Computed values

crystal, symmetry, case, method, remark, result
gas-phase dissociation SnH3(OMe)⁻ → SnH2(OMe) + H⁻, -, -, ωB97M-V//ωB97X-D3(BJ), not checked against measurements; the ion is at best metastable, 0 K dissociation energy 2.36 eV
a single Cu adatom on Mo(110) with Au in a quarter of its top layer, -, -, transition-state theory on RPBE with r²SCAN+rVV10's prefactor, "not checked against measurements; the added element's arrangement is assumed; the prefactor is assumed, and may be tenfold off", "site-exchange rate per path with a top-layer atom, 25 °C 110000 s⁻¹; site-exchange rate per path with a top-layer atom, 100 °C 3.2e+06 s⁻¹; site-exchange rate per path with a top-layer atom, 250 °C 1.5e+08 s⁻¹; site-exchange rate per path with a top-layer atom, 400 °C 1.3e+09 s⁻¹"
gaseous Co(SiH3), -, name: (silyl)cobalt, binary-encounter-Bethe (BEB) theory on Hartree-Fock orbitals with an ωB97M-V threshold, not checked against measurements; Hartree-Fock's electronic state may differ from DFT's, total electron ionization (EI) cross-section maximum 8.08 Å²; position of the maximum in the electron ionisation cross-section 58 eV
gas-phase reaction Li(iPr-amd) + H2O → Li(OH) + HiPr-amd, -, "iPr-amd: N,N'-diisopropylacetamidinato", PBE0-D3(BJ), not checked against measurements, "enthalpy of reaction at 298 K 39.6 kJ/mol; ΔrS(298 K, 1 bar) 13 J/(mol K)"
a-Al₂O₃ with an OH site density of 7.2 sites/nm², -, "MoCl5 adsorbed on a full inhibitor layer of ethanethiol (bound by EtSH + OH* → C2H5S* + H2O; 4.5 per nm²), less one molecule per cell,, A = 1.11 nm², P = 10 Pa", transition-state theory on r²SCAN+rVV10, not checked against measurements; one patch of a glass that a learned potential made; the slab has a lower form; with estimated vibrations, "log10 of the equilibrium site occupancy (fraction of sites) by the intact molecule at 400 °C, neglecting reactions -3.5"
"HfO₂(-111) (monoclinic, clean surface)", -, "C atom (in C4H12NSi; bonded to 3 H and Si; one of 2 alike) of reacted SiMe2(NMe2)2 (split into C4H12NSi (on Hf and O) and C2H6N (on Hf)), θ = 0.76 nm⁻²", HSE06 ΔSCF on r²SCAN+rVV10 geometries, not checked against measurements; other products may be lower, C 1s XPS chemical shift vs. C bonded to 3 H and one Si in gas-phase BDMADMS 0.34 eV
P21/c Hf₀.₅Zr₀.₅O₂, -, "in-plane lattice fixed to the polar phase's (101) plane at -3% biaxial strain, most stable orientation of this phase, one Hf₁₆Zr₁₆O₆₄ special quasirandom structure", HSE06 on r²SCAN+rVV10 geometries, not checked against measurements; the monoclinic phase is strongly distorted, theoretical band gap 5.90 eV
gas-phase OH⁺ formation via e⁻ + V(OH)₂ → V(OH) + OH⁺ + 2e⁻, -, -, ωB97M-V//ωB97X-D3(BJ), not checked against measurements, 0 K thermochemical limit for the reaction 18.11 eV
gas-phase dissociation SiMe3(NHSiMe3) → SiMe3 + NHSiMe3, -, -, r²SCAN-D4//ωB97X-D3(BJ), not checked against measurements, energy required to break the bond at T = 0 K 4.62 eV
amorphous InGaZnO_x (In/Ga/Zn molar ratio 2/1/1), -, "In atom (bonded to 6 O; 3.69 Å from the defect) at an O vacancy holding one H (charge -1; as H on metal; the missing O was bonded to 1 In, 1 Ga and 2 Zn; nearest metals In at 1.8 Å, Zn at 2.0 Å, Zn at 2.3 Å, Ga at 2.7 Å and Ga at 3.5 Å)", HSE06 on r²SCAN geometries, "such values missed their lab check, which had only other elements; a learned potential made the glass; it may ionize in a larger cell; metals trap two of the electrons, and in HSE06 such forms are almost never as stable as charge +1", C_Q(¹¹⁵In) -350 MHz
"β-Si3N4(0001) with 6.0 OH and 6.0 NH per nm², carrying the product of Ru(dmbd)(CO)3 → Ru(dmbd)(CO)2* + CO", -, "reaction Ru(dmbd)(CO)2* + H2 → RuH(CO)2(dmbd·H)*, A = 1.50 nm², P = 10 Pa", transition-state theory on optB88-vdW//r²SCAN+rVV10, not checked against measurements; a lower path may exist; the saddle may be that of another motion; the slab has a lower form, log10 of the rate constant from the adsorbed state in s⁻¹ at 250 °C 6.6
"indium zinc oxide (amorphous, 1 In per 2 Zn)", -, "In atom (neighbours O at 2.10, 2.11, 2.11, 2.12 and 2.20 Å; nearest metal Zn at 3.00 Å; 5.31 Å from the defect) at an O vacancy holding one H (charge 0; as H on metal; the missing O was bonded to 3 Zn; nearest metals Zn at 1.6 Å, Zn at 1.7 Å, Zn at 2.8 Å, Zn at 3.1 Å and In at 3.2 Å)", DFT-r2SCAN, a learned potential made the glass; this form is never the stable one in HSE06, s-projected atomic spin population (PAW sphere) 0.001 electrons; p component of the local spin magnetization in the PAW sphere 0.000 electrons; d spin density integrated over the atom's PAW sphere 0.000 electrons
Si(111) with one H on each top Si atom, -, "etch step Cl2(g) → Cl (on a further Si) + Cl (on a further Si), with the surface's Si-Si and Si-Si parted (the first reaction of Cl2 near the Ge-Si back bond of (*Si)GeCl3), 1.15 nm² surface cell", HSE06-D3(BJ)//r²SCAN+rVV10, not checked against measurements, adsorption energy of the unreacted molecule (negative = exothermic) -0.28 eV; energy change from the separated reactants to the product -0.79 eV
the Σ3 (22-1)/(001)[1-10] asymmetric tilt grain boundary in bcc Nb, -, -, DFT-r2SCAN, -, shortest Nb-Nb contact 2.51 Å
amorphous InGaZnO_x (In/Ga/Zn molar ratio 1/1/2), -, "In atom (bonded to 6 O; 3.39 Å from the defect) at an O vacancy (charge 0; the missing O was bonded to 1 In, 1 Ga and 2 Zn; nearest metals Ga at 1.7 Å, Zn at 1.7 Å, In at 1.8 Å, Zn at 2.3 Å and In at 3.4 Å)", HSE06 on r²SCAN geometries, "such values missed their lab check, which had only other elements; a learned potential made the glass", C_Q(¹¹⁵In) 381 MHz
orthorhombic Cu₃Al, Pmmn, "randomly distributed Al vacancies, concentration 25% on the aluminum sublattice, 6.2 per 100 sites overall, frozen ions, orientationally averaged", PBEsol + Kubo-Greenwood, not checked against measurements, ρ0 19.6 μΩ cm; residual resistivity per unit defect concentration 3.1 μΩ cm per % of sites
a free-standing (001) film of 8 cation layers cut from tetragonal (P42/nmc) Hf0.5Zr0.5O2, -, "indexed on a 3.6 × 3.6 × 5.2 Å cell, Hf and Zr in alternate planes, in-plane lattice relaxed, with areas as cut, bare", r²SCAN+rVV10, "not checked against measurements; the film left that phase as it relaxed, and what it became depends on the search; the k-mesh can miss a band edge", ionisation energy (mean of both faces) 8.32 eV; Eea averaged over the two sides 3.92 eV; theoretical band gap (counting any surface states) 4.41 eV
pair of neutral Cd and Ta atoms in vacuum, -, "lowest-energy state found, with respect to the isolated atoms", scalar-relativistic PBE0, not checked against measurements, V(r = 0.9 Å) 414.4 eV; V(r = 1 Å) 257.0 eV
"initially bare AlN(10-10), after replacing 1.1 N per nm² by 3 F each", -, "removal of one surface atom as AlF3(g), 0.93 nm² surface cell", r²SCAN+rVV10, not checked against measurements; an upper bound, "ΔE_removal at the most favorable site found, with any ligands drawn from the surface 8.42 eV"
zinc-blende SiGe, F-43m, "Mn migration by the interstitial mechanism, an ordered alloy, path: the lowest for long-range travel, charge +1", DFT-r2SCAN, not checked against measurements, migration barrier at a hydrostatic volumetric strain of -1.5% 0.550 eV; migration barrier at a hydrostatic volumetric strain of +1.5% 0.458 eV; diffusion barrier with -2% equibiaxial strain applied in the (001) plane (most favourable orientation) 0.580 eV; diffusion barrier with +2% equibiaxial strain applied in the (001) plane (most favourable orientation) 0.456 eV; Em under [110] uniaxial stress at -1% strain (most favourable orientation) 0.509 eV; Em under [110] uniaxial stress at +1% strain (most favourable orientation) 0.469 eV
gaseous tin tetraiodide (SnI4), -, "Sn atom (bonded to 4 I), isolated molecule", PBEsol ΔSCF on r²SCAN+rVV10 geometries, "its calibration, in a metal, may not carry over", "Sn 3d5/2 BE (vs. E_vac, one-point calibration to experiment) 493.64 eV"
an isolated pair of neutral Ru and La atoms, -, "lowest electronic state found, head-on collision, by centre-of-mass energy", scalar-relativistic ωB97M-V, not checked against measurements, closest-approach distance at 1 eV 1.685 Å; closest-approach distance at 3 eV 1.646 Å; closest-approach distance at 10 eV 1.548 Å; closest-approach distance at 30 eV 1.398 Å; closest-approach distance at 100 eV 1.183 Å; closest-approach distance at 300 eV 0.965 Å
ferroelectric LN, R3c, point defect Ga_Li, DFT-r2SCAN, this charge state isn't settled, "shortest Ga–O bond length, q = +1 1.93 Å; off-centre displacement of the Ga atom at charge +1 0.08 Å"
atomic F on the Si-terminated IrSi(011) surface, -, "axes b < a < c, the most weakly bound atom of an adsorbed layer of 10.2 F atoms/nm² (8 per cell), with the others left on the surface, most stable site", rev-vdW-DF2, "metastable, as a structure with another adatom moved lies lower", Δr_max of the host atoms (due to all F in the cell) 0.91 Å; elastic energy stored in the cell's host lattice by all its fluorine atoms 4.38 eV